Relaxed structures from a DFT study of O on Ge's site at the coherent twin boundary on (111) in Ge (Fd-3m)

They can include metastable forms and reference structures, such as a clean host or a free molecule. Learned potentials proposed many of the starting structures, and made any amorphous part.

A guest at one site (Ge239O), relaxed in r2SCAN:
240
Lattice="12.042 -6.9525 0 0 13.9049 0 0 0 32.7976" pbc="T T T"
Ge 4.021 -0.029 0.015
Ge 1.917 3.392 0.008
Ge 10.062 3.594 0.007
Ge 2.039 10.436 0.017
O 0.695 13.498 0.292
Ge 0.142 13.82 2.198
Ge 6.048 -3.492 2.44
Ge 10.042 -3.487 2.382
Ge 8.056 -0.011 2.436
Ge 2.027 3.476 2.447
Ge 6.034 3.466 2.44
Ge 10.044 3.458 2.446
Ge 0.016 6.946 2.44
Ge 4.038 6.932 2.437
Ge 8.041 6.953 2.382
Ge 4.066 -0.021 2.46
Ge 2.052 10.394 2.461
Ge 0.018 2.262 3.126
Ge 10.092 5.806 3.126
Ge 8.059 -4.652 3.246
Ge 2.071 -1.195 3.247
Ge 10.061 -1.182 3.245
Ge 6.056 5.785 3.245
Ge 6.067 -1.178 3.267
Ge 4.033 2.305 3.257
Ge 8.039 2.302 3.257
Ge 2.027 5.792 3.258
Ge 4.055 9.241 3.267
Ge 0.021 9.261 3.257
Ge 0.013 2.258 5.625
Ge 10.092 5.81 5.626
Ge 8.045 -4.645 5.699
Ge 2.022 -1.168 5.705
Ge 6.047 -1.17 5.717
Ge 10.052 -1.176 5.697
Ge 4.032 2.307 5.708
Ge 8.047 2.306 5.707
Ge 2.026 5.781 5.707
Ge 6.045 5.787 5.697
Ge 0.017 9.259 5.708
Ge 4.036 9.252 5.717
Ge 10.055 -5.805 6.509
Ge 4.035 -2.33 6.523
Ge 8.051 -2.332 6.533
Ge 2.021 1.149 6.516
Ge 10.055 1.143 6.526
Ge 6.039 1.152 6.533
Ge 0.019 4.593 6.481
Ge 4.039 4.626 6.526
Ge 8.074 4.64 6.481
Ge 2.023 8.099 6.533
Ge 6.046 8.1 6.533
Ge 0.017 11.581 6.516
Ge 10.052 -5.803 8.994
Ge 4.025 -2.323 9.004
Ge 8.041 -2.325 9.009
Ge 10.048 1.148 9.004
Ge 2.014 1.153 8.999
Ge 6.034 1.154 9.01
Ge 0.013 4.612 8.975
Ge 4.03 4.63 9.004
Ge 8.055 4.637 8.975
Ge 2.018 8.104 9.01
Ge 6.035 8.104 9.009
Ge 0.009 11.585 8.999
Ge 8.043 -4.644 9.826
Ge 2.016 -1.164 9.824
Ge 6.032 -1.165 9.829
Ge 10.053 -1.172 9.82
Ge 0.009 2.308 9.828
Ge 4.022 2.312 9.825
Ge 8.042 2.319 9.818
Ge 2.012 5.781 9.818
Ge 6.041 5.784 9.82
Ge 10.047 5.79 9.827
Ge 0.008 9.265 9.825
Ge 4.025 9.264 9.829
Ge 8.037 -4.639 12.284
Ge 2.012 -1.161 12.283
Ge 6.026 -1.162 12.285
Ge 10.045 -1.163 12.278
Ge 0.005 2.315 12.285
Ge 4.017 2.315 12.283
Ge 8.034 2.32 12.277
Ge 2.009 5.788 12.277
Ge 6.031 5.789 12.278
Ge 10.04 5.792 12.285
Ge 0.005 9.27 12.283
Ge 4.02 9.268 12.285
Ge 6.027 -3.48 13.105
Ge 10.039 -3.478 13.106
Ge 0.004 -0.002 13.104
Ge 4.018 -0.002 13.104
Ge 8.035 -0.001 13.096
Ge 2.01 3.474 13.105
Ge 6.024 3.474 13.102
Ge 10.039 3.475 13.105
Ge 4.018 6.947 13.096
Ge 8.032 6.95 13.106
Ge 0.004 6.951 13.102
Ge 2.011 10.427 13.104
Ge 12.04 -6.95 15.564
Ge 6.021 -3.475 15.566
Ge 10.033 -3.474 15.566
Ge 4.012 0.002 15.564
Ge 8.027 0.003 15.558
Ge 12.039 0.003 15.563
Ge 2.004 3.479 15.565
Ge 6.018 3.479 15.563
Ge 10.032 3.478 15.565
Ge 4.012 6.953 15.558
Ge 8.026 6.954 15.566
Ge 2.004 10.431 15.564
Ge 10.031 -5.792 16.386
Ge 4.011 -2.316 16.384
Ge 8.025 -2.314 16.386
Ge 12.038 -2.314 16.386
Ge 2.003 1.161 16.385
Ge 6.018 1.161 16.383
Ge 10.03 1.161 16.386
Ge 4.009 4.638 16.386
Ge 8.023 4.636 16.386
Ge 12.038 4.637 16.385
Ge 2.003 8.112 16.383
Ge 6.016 8.111 16.386
Ge 10.025 -5.788 18.846
Ge 4.005 -2.312 18.843
Ge 8.02 -2.31 18.847
Ge 12.032 -2.311 18.846
Ge 1.996 1.165 18.844
Ge 6.012 1.166 18.843
Ge 10.022 1.165 18.847
Ge 4.002 4.643 18.847
Ge 8.017 4.641 18.846
Ge 12.032 4.642 18.845
Ge 1.996 8.116 18.843
Ge 6.01 8.115 18.847
Ge 8.016 -4.629 19.666
Ge 12.03 -4.628 19.666
Ge 1.996 -1.153 19.663
Ge 6.009 -1.151 19.663
Ge 10.026 -1.151 19.671
Ge 4.002 2.325 19.663
Ge 8.014 2.325 19.671
Ge 12.029 2.324 19.663
Ge 1.993 5.801 19.671
Ge 6.01 5.797 19.671
Ge 10.023 5.8 19.666
Ge 4.001 9.275 19.663
Ge 8.011 -4.624 22.123
Ge 12.025 -4.624 22.123
Ge 1.99 -1.148 22.12
Ge 6.004 -1.145 22.119
Ge 10.023 -1.146 22.13
Ge 3.994 2.329 22.119
Ge 8.008 2.33 22.131
Ge 12.023 2.331 22.12
Ge 1.987 5.807 22.131
Ge 6.005 5.799 22.13
Ge 10.017 5.804 22.123
Ge 3.995 9.28 22.119
Ge 12.024 -6.942 22.944
Ge 5.999 -3.463 22.938
Ge 10.018 -3.465 22.95
Ge 3.994 0.013 22.943
Ge 8.011 0.01 22.946
Ge 3.997 6.962 22.946
Ge 1.986 10.439 22.943
Ge 12.024 0.022 22.963
Ge 1.987 3.486 22.951
Ge 5.993 3.48 22.963
Ge 10.017 3.488 22.951
Ge 8.01 6.962 22.95
Ge 12.016 -6.937 25.423
Ge 5.994 -3.461 25.415
Ge 10.012 -3.464 25.43
Ge 3.987 0.016 25.423
Ge 8.005 0.013 25.425
Ge 1.974 3.49 25.433
Ge 10.007 3.498 25.433
Ge 3.991 6.965 25.425
Ge 8.005 6.965 25.431
Ge 1.98 10.444 25.423
Ge 12.018 0.037 25.452
Ge 5.977 3.478 25.452
Ge 7.998 -4.617 26.245
Ge 1.983 -1.144 26.237
Ge 5.995 -1.143 26.24
Ge 8 2.331 26.25
Ge 1.982 5.812 26.25
Ge 3.989 9.286 26.24
Ge 12.017 -4.625 26.26
Ge 10.014 -1.141 26.251
Ge 3.959 2.317 26.29
Ge 12.016 2.366 26.29
Ge 5.995 5.804 26.252
Ge 10.015 5.812 26.261
Ge 7.989 -4.613 28.696
Ge 11.971 -4.641 28.716
Ge 1.992 -1.149 28.69
Ge 5.994 -1.139 28.693
Ge 10.018 -1.143 28.706
Ge 7.996 2.338 28.703
Ge 1.972 5.811 28.703
Ge 5.998 5.8 28.706
Ge 10.004 5.858 28.718
Ge 3.984 9.283 28.693
Ge 3.935 2.31 28.772
Ge 12.01 2.391 28.773
Ge 3.998 -2.308 29.517
Ge 8 -2.295 29.509
Ge 12.021 -2.316 29.522
Ge 5.985 1.174 29.519
Ge 10.009 1.184 29.522
Ge 3.978 4.647 29.522
Ge 8.016 4.653 29.522
Ge 1.976 8.136 29.518
Ge 5.987 8.125 29.509
Ge 9.964 -5.752 29.59
Ge 1.896 1.118 29.603
Ge 12.023 4.754 29.604
Ge 10.223 -5.899 32.033
Ge 4.035 -2.329 31.976
Ge 8.029 -2.295 31.959
Ge 11.988 -2.329 31.977
Ge 6.001 1.178 31.97
Ge 10.055 1.233 31.971
Ge 3.956 4.58 31.971
Ge 8.011 4.688 31.978
Ge 1.983 8.119 31.968
Ge 6.001 8.097 31.959
Ge 1.871 0.96 32.121
Ge 0.106 11.8 32.124
Ge 9.992 -3.541 32.728
Ge 8.066 7.024 32.727
Ge 6.035 -3.485 32.78
Ge 8.031 0.037 32.782
Ge 12.028 0.001 32.784
Ge 6.011 3.49 32.785
Ge 3.983 6.93 32.783

A guest at one site (Ge239O), relaxed in r2SCAN:
240
Lattice="12.042 -6.9525 0 0 13.9049 0 0 0 32.7976" pbc="T T T"
Ge 3.986 -0.008 0.014
Ge 8.004 -0.021 0.002
Ge 12.018 -0.023 -0.002
Ge 1.99 3.449 0.014
Ge 3.987 6.935 0.002
Ge 5.993 10.413 -0.002
Ge 5.966 3.44 0.061
Ge 9.991 -3.502 2.442
Ge 9.994 3.446 2.45
Ge 7.986 6.925 2.45
Ge 11.987 6.916 2.376
Ge 1.967 10.396 2.443
Ge 3.973 0 2.48
Ge 7.997 -0.028 2.463
Ge 12.017 -0.033 2.456
Ge 1.991 3.434 2.479
Ge 3.978 6.932 2.463
Ge 5.984 10.417 2.456
Ge 5.933 3.421 2.551
Ge 12.002 -4.685 3.201
Ge 1.947 12.73 3.201
Ge 5.983 -1.171 3.282
Ge 10.01 -1.192 3.274
Ge 7.987 2.288 3.286
Ge 12.005 2.287 3.266
Ge 1.981 5.76 3.282
Ge 5.979 5.767 3.286
Ge 9.994 5.766 3.255
Ge 7.987 9.246 3.266
Ge 3.977 9.258 3.274
Ge 3.911 2.254 3.481
Ge -0.001 2.011 5.634
Ge 1.745 12.892 5.634
Ge 10.076 -1.276 5.727
Ge 5.993 -1.147 5.736
Ge 8.013 2.277 5.735
Ge 12.018 2.284 5.717
Ge 9.955 5.743 5.71
Ge 2.007 5.757 5.736
Ge 5.982 5.794 5.735
Ge 7.991 9.259 5.717
Ge 3.937 9.357 5.727
O 1.283 0.736 5.982
Ge 3.855 2.221 6.031
Ge 8.006 -2.333 6.547
Ge 3.889 -2.161 6.529
Ge 10.039 1.084 6.546
Ge 0.077 4.442 6.528
Ge 11.95 4.6 6.547
Ge 9.963 8.042 6.547
Ge 1.986 8.093 6.547
Ge 5.962 8.145 6.546
Ge 6.001 1.154 6.594
Ge 4.003 4.613 6.594
Ge 7.976 4.601 6.555
Ge 2.22 1.277 8.73
Ge 10.098 -5.786 9.012
Ge 4.031 -2.289 9.001
Ge 8.057 -2.299 9.022
Ge 10.091 1.174 9.018
Ge 0.037 4.629 9.001
Ge 8.055 4.646 9.03
Ge 2.042 8.121 9.022
Ge 6.066 8.145 9.018
Ge 0.043 11.631 9.012
Ge 6.086 1.174 9.06
Ge 4.064 4.677 9.06
Ge 2.062 -1.035 9.731
Ge 0.139 2.296 9.731
Ge 8.088 -4.614 9.835
Ge 6.047 -1.149 9.846
Ge 10.078 -1.146 9.825
Ge 2.032 5.805 9.846
Ge 10.067 5.808 9.84
Ge 0.052 9.305 9.835
Ge 4.05 9.294 9.825
Ge 8.09 2.328 9.851
Ge 4.085 2.354 9.88
Ge 6.066 5.836 9.851
Ge 2.041 -1.101 12.223
Ge 0.071 2.311 12.223
Ge 8.069 -4.621 12.288
Ge 6.052 -1.151 12.296
Ge 10.074 -1.147 12.28
Ge 4.065 2.342 12.327
Ge 8.074 2.331 12.302
Ge 2.033 5.81 12.296
Ge 6.06 5.82 12.302
Ge 10.067 5.808 12.294
Ge 0.037 9.292 12.288
Ge 4.047 9.291 12.28
Ge 6.056 -3.467 13.109
Ge 10.095 -3.473 13.07
Ge 0.037 0.017 13.091
Ge 4.044 0.015 13.104
Ge 8.062 0.007 13.106
Ge 2.039 3.488 13.104
Ge 6.072 3.501 13.121
Ge 10.074 3.492 13.117
Ge 0.03 6.972 13.109
Ge 4.041 6.972 13.106
Ge 8.065 6.971 13.117
Ge 2.044 10.473 13.07
Ge 10.077 -3.471 15.54
Ge 2.036 10.456 15.54
Ge 6.049 -3.47 15.566
Ge 0.03 0.013 15.555
Ge 4.038 0.01 15.564
Ge 8.057 0.007 15.563
Ge 2.031 3.486 15.564
Ge 6.056 3.492 15.575
Ge 10.065 3.488 15.572
Ge 0.023 6.967 15.566
Ge 4.038 6.967 15.563
Ge 8.057 6.966 15.572
Ge 10.065 -5.782 16.38
Ge 4.04 -2.308 16.383
Ge 8.062 -2.315 16.371
Ge 2.031 1.168 16.384
Ge 6.047 1.168 16.38
Ge 10.058 1.169 16.388
Ge 0.025 4.646 16.383
Ge 4.038 4.646 16.38
Ge 8.06 4.649 16.394
Ge 2.03 8.132 16.371
Ge 6.045 8.119 16.388
Ge 0.029 11.601 16.38
Ge 10.054 -5.787 18.84
Ge 4.03 -2.313 18.842
Ge 8.049 -2.317 18.833
Ge 2.023 1.163 18.843
Ge 6.038 1.163 18.839
Ge 10.05 1.163 18.845
Ge 0.016 4.64 18.842
Ge 4.03 4.64 18.839
Ge 8.047 4.641 18.85
Ge 2.022 8.123 18.833
Ge 6.037 8.115 18.845
Ge 0.019 11.594 18.84
Ge 8.043 -4.632 19.66
Ge 2.022 -1.155 19.663
Ge 6.039 -1.157 19.654
Ge 10.048 -1.156 19.661
Ge 0.015 2.322 19.663
Ge 4.029 2.321 19.659
Ge 8.042 2.321 19.662
Ge 2.022 5.801 19.654
Ge 6.034 5.797 19.662
Ge 10.053 5.8 19.662
Ge 0.014 9.275 19.66
Ge 4.027 9.273 19.661
Ge 8.034 -4.636 22.116
Ge 2.013 -1.159 22.118
Ge 6.029 -1.16 22.112
Ge 10.04 -1.16 22.116
Ge 0.006 2.316 22.118
Ge 4.021 2.317 22.115
Ge 8.033 2.316 22.118
Ge 2.014 5.795 22.112
Ge 6.026 5.793 22.118
Ge 10.043 5.794 22.117
Ge 0.006 9.269 22.116
Ge 4.019 9.269 22.116
Ge 6.024 -3.477 22.937
Ge 10.039 -3.479 22.94
Ge 0.004 -0.002 22.945
Ge 4.019 -0.002 22.938
Ge 8.032 -0.003 22.942
Ge 2.012 3.475 22.938
Ge 6.025 3.474 22.941
Ge 10.038 3.474 22.939
Ge 0.004 6.949 22.937
Ge 8.032 6.95 22.939
Ge 4.017 6.951 22.942
Ge 2.011 10.426 22.94
Ge 10.028 -3.485 25.418
Ge 4.008 -0.007 25.417
Ge 8.022 -0.009 25.422
Ge 12.036 -0.012 25.416
Ge 2.001 3.468 25.417
Ge 6.015 3.468 25.419
Ge 10.027 3.466 25.418
Ge 4.007 6.945 25.422
Ge 8.019 6.944 25.418
Ge 12.033 6.943 25.425
Ge 2 10.42 25.418
Ge 6.012 10.423 25.416
Ge 12.035 -4.643 26.241
Ge 6.013 -1.166 26.245
Ge 10.03 -1.169 26.243
Ge 4.008 2.31 26.242
Ge 8.02 2.309 26.244
Ge 12.035 2.305 26.236
Ge 2.001 5.783 26.245
Ge 6.014 5.785 26.244
Ge 10.022 5.781 26.246
Ge 4.006 9.264 26.243
Ge 8.017 9.263 26.236
Ge 2.001 12.737 26.241
Ge 12.024 -4.65 28.697
Ge 6.002 -1.17 28.702
Ge 10.02 -1.176 28.7
Ge 3.998 2.304 28.699
Ge 8.01 2.301 28.702
Ge 12.024 2.296 28.689
Ge 1.992 5.776 28.702
Ge 6.002 5.779 28.702
Ge 10.007 5.773 28.704
Ge 3.996 9.259 28.7
Ge 8.004 9.259 28.689
Ge 1.989 12.732 28.697
Ge 8.009 -2.331 29.514
Ge 12.027 -2.336 29.524
Ge 1.991 1.145 29.513
Ge 6.003 1.147 29.525
Ge 10.018 1.141 29.516
Ge 3.998 4.619 29.525
Ge 7.997 4.613 29.537
Ge 12.021 4.612 29.501
Ge 1.99 8.095 29.514
Ge 6.001 8.098 29.516
Ge 10.008 8.098 29.501
Ge 3.995 11.577 29.524
Ge 8 -2.335 31.972
Ge 12.023 -2.344 31.985
Ge 1.981 1.139 31.971
Ge 5.994 1.141 31.988
Ge 10.01 1.133 31.974
Ge 3.989 4.613 31.988
Ge 7.979 4.602 32.006
Ge 12.009 4.602 31.952
Ge 1.981 8.089 31.972
Ge 5.99 8.095 31.974
Ge 9.994 8.092 31.952
Ge 3.986 11.577 31.986
Ge 12 6.923 32.736
Ge 10.005 -3.5 32.784
Ge 10.003 3.45 32.791
Ge 7.993 6.931 32.791
Ge 1.976 10.408 32.784

A guest at one site (Ge239O), relaxed in r2SCAN:
240
Lattice="12.042 -6.9525 0 0 13.9049 0 0 0 32.7976" pbc="T T T"
Ge 10.043 -3.48 -0.003
Ge 6.014 3.472 -0.001
Ge 2.007 10.437 -0.003
Ge 4.02 -0.003 2.409
Ge 2.008 3.482 2.409
Ge 12.036 6.949 2.408
Ge 6.026 -3.477 2.456
Ge 10.042 -3.48 2.462
Ge 8.031 -0.005 2.456
Ge 6.014 3.472 2.464
Ge 10.03 3.475 2.456
Ge 8.025 6.948 2.456
Ge 0.002 6.957 2.456
Ge 4.012 6.957 2.456
Ge 2.007 10.436 2.462
Ge 2.007 -1.127 3.233
Ge 0.028 2.301 3.234
Ge 3.987 2.301 3.237
Ge 8.038 -4.64 3.277
Ge 6.02 -1.157 3.266
Ge 10.045 -1.164 3.278
Ge 8.02 2.312 3.278
Ge 2.008 5.791 3.266
Ge 6.013 5.789 3.278
Ge 10.038 5.795 3.264
Ge 0.001 9.28 3.277
Ge 4.015 9.281 3.277
Ge 8.102 -4.654 5.731
Ge 6.04 -1.169 5.721
Ge 10.089 -1.213 5.731
Ge 2.006 -0.877 5.681
O 2.004 1.156 5.682
Ge 0.244 2.175 5.682
Ge 3.769 2.175 5.686
Ge 7.956 2.299 5.731
Ge 5.969 5.74 5.731
Ge 2.008 5.814 5.721
Ge 10.017 5.783 5.719
Ge 0.021 9.343 5.731
Ge 3.994 9.343 5.731
Ge 10.036 1.159 6.549
Ge 6.022 8.112 6.549
Ge 10.155 -5.827 6.565
Ge 8.049 -2.328 6.556
Ge 3.983 -2.197 6.565
Ge 5.903 1.128 6.566
Ge 0.089 4.547 6.565
Ge 3.929 4.547 6.565
Ge 8.01 4.624 6.556
Ge 2.008 8.134 6.556
Ge 0.032 11.707 6.565
Ge 2.009 1.16 8.775
Ge 10.075 -5.786 9.045
Ge 3.988 -2.288 9.044
Ge 8.027 -2.315 9.032
Ge 5.984 1.167 9.045
Ge 10.037 1.159 9.026
Ge 0.013 4.598 9.044
Ge 4.003 4.598 9.045
Ge 8.031 4.636 9.033
Ge 2.008 8.109 9.032
Ge 6.022 8.112 9.026
Ge 0.027 11.618 9.044
Ge 8.04 -4.64 9.833
Ge 6.015 -1.156 9.848
Ge 10.046 -1.166 9.833
Ge 2.007 -1.069 9.849
Ge 0.078 2.272 9.849
Ge 3.937 2.273 9.85
Ge 8.017 2.311 9.834
Ge 2.007 5.787 9.848
Ge 6.01 5.787 9.833
Ge 10.04 5.797 9.848
Ge 0.002 9.283 9.833
Ge 4.013 9.283 9.833
Ge 8.033 -4.636 12.292
Ge 2.008 -1.152 12.301
Ge 6.021 -1.158 12.302
Ge 10.039 -1.161 12.292
Ge 0.006 2.315 12.301
Ge 4.01 2.315 12.302
Ge 8.025 2.317 12.292
Ge 2.008 5.793 12.302
Ge 6.019 5.791 12.292
Ge 10.037 5.795 12.302
Ge 0.002 9.274 12.292
Ge 4.014 9.275 12.292
Ge 6.024 -3.477 13.111
Ge 10.038 -3.478 13.112
Ge 0.003 0.001 13.122
Ge 4.012 0.001 13.122
Ge 8.031 -0.001 13.11
Ge 2.007 3.474 13.122
Ge 6.018 3.474 13.112
Ge 10.033 3.475 13.111
Ge 0 6.955 13.111
Ge 4.014 6.955 13.11
Ge 8.026 6.951 13.111
Ge 2.007 10.432 13.112
Ge 6.022 -3.477 15.569
Ge 10.034 -3.475 15.57
Ge -0.001 -0.001 15.577
Ge 4.016 -0.001 15.577
Ge 8.03 0 15.569
Ge 2.008 3.478 15.577
Ge 6.023 3.478 15.57
Ge 10.035 3.475 15.569
Ge 0 6.954 15.569
Ge 4.015 6.954 15.569
Ge 8.027 6.953 15.569
Ge 2.008 10.427 15.57
Ge 10.033 -5.793 16.389
Ge 8.027 -2.317 16.389
Ge 12.04 -2.317 16.389
Ge 2.007 1.159 16.391
Ge 6.023 1.16 16.389
Ge 10.035 1.159 16.39
Ge 4.016 4.636 16.389
Ge 8.029 4.636 16.389
Ge 2.007 8.11 16.389
Ge 6.021 8.111 16.39
Ge 0 11.585 16.389
Ge 4.014 11.585 16.389
Ge 10.034 -5.793 18.846
Ge 8.027 -2.317 18.846
Ge 2.007 1.159 18.848
Ge 6.023 1.159 18.846
Ge 10.035 1.159 18.847
Ge -0.001 4.636 18.846
Ge 4.016 4.636 18.846
Ge 8.029 4.636 18.846
Ge 2.007 8.11 18.846
Ge 6.021 8.111 18.847
Ge 0 11.586 18.846
Ge 4.014 11.586 18.846
Ge 8.027 -4.635 19.664
Ge 6.019 -1.159 19.664
Ge 10.033 -1.159 19.664
Ge -0.001 2.317 19.664
Ge 4.014 2.317 19.664
Ge 8.028 2.318 19.664
Ge 2.006 5.792 19.664
Ge 6.022 5.794 19.664
Ge 10.035 5.794 19.664
Ge 0 9.268 19.664
Ge 4.013 9.268 19.664
Ge 2.006 12.745 19.664
Ge 8.028 -4.634 22.118
Ge 2.007 -1.159 22.119
Ge 6.021 -1.158 22.118
Ge 10.035 -1.158 22.118
Ge 0 2.318 22.119
Ge 4.015 2.318 22.119
Ge 8.029 2.318 22.118
Ge 2.008 5.793 22.118
Ge 6.022 5.794 22.118
Ge 10.036 5.794 22.118
Ge 0.001 9.269 22.118
Ge 4.014 9.269 22.118
Ge 6.02 -3.476 22.94
Ge 10.034 -3.476 22.939
Ge 0 0 22.941
Ge 4.013 0 22.941
Ge 8.027 0 22.94
Ge 2.007 3.476 22.941
Ge 6.021 3.476 22.939
Ge 10.035 3.476 22.94
Ge 0 6.951 22.94
Ge 4.014 6.951 22.94
Ge 8.028 6.953 22.94
Ge 2.007 10.428 22.939
Ge 6.019 -3.476 25.417
Ge 10.033 -3.476 25.417
Ge -0.001 0 25.419
Ge 4.014 0 25.419
Ge 8.027 0 25.417
Ge 2.007 3.476 25.419
Ge 6.022 3.477 25.417
Ge 10.036 3.476 25.417
Ge -0.001 6.951 25.417
Ge 4.014 6.951 25.417
Ge 8.028 6.953 25.417
Ge 2.007 10.427 25.417
Ge 8.027 -4.634 26.238
Ge 2.007 -1.16 26.239
Ge 6.022 -1.159 26.241
Ge 10.034 -1.158 26.238
Ge -0.001 2.318 26.239
Ge 4.016 2.319 26.239
Ge 8.03 2.319 26.238
Ge 2.008 5.795 26.241
Ge 6.023 5.795 26.238
Ge 10.034 5.793 26.241
Ge 0.001 9.268 26.238
Ge 4.014 9.269 26.238
Ge 8.025 -4.634 28.691
Ge 12.039 -4.634 28.693
Ge 6.022 -1.16 28.696
Ge 10.032 -1.158 28.692
Ge 4.016 2.318 28.693
Ge 8.03 2.318 28.692
Ge 2.006 5.795 28.696
Ge 6.023 5.795 28.692
Ge 10.033 5.792 28.696
Ge -0.001 9.266 28.691
Ge 4.014 9.266 28.692
Ge 2.006 12.743 28.693
Ge 10.03 -5.792 29.508
Ge 8.03 -2.319 29.516
Ge 12.039 -2.315 29.508
Ge 2.007 1.159 29.503
Ge 6.026 1.16 29.508
Ge 10.035 1.159 29.513
Ge 4.018 4.638 29.508
Ge 8.026 4.634 29.517
Ge 2.007 8.113 29.516
Ge 6.021 8.111 29.513
Ge -0.001 11.583 29.508
Ge 4.015 11.583 29.508
Ge 8.032 -2.32 31.976
Ge 12.038 -2.311 31.964
Ge 2.007 1.158 31.957
Ge 6.029 1.159 31.964
Ge 10.035 1.158 31.97
Ge 4.018 4.641 31.964
Ge 8.023 4.632 31.977
Ge 12.038 4.628 31.963
Ge 2.007 8.115 31.976
Ge 6.021 8.111 31.97
Ge 10.027 8.111 31.963
Ge 4.017 11.58 31.964
Ge 6.026 -3.479 32.794
Ge 4.02 -0.003 32.759
Ge 8.033 -0.002 32.794
Ge 2.007 3.483 32.759
Ge 10.031 3.473 32.794
Ge 12.036 6.949 32.757
Ge 0.001 6.957 32.794
Ge 4.015 6.958 32.794
Ge 8.024 6.95 32.794
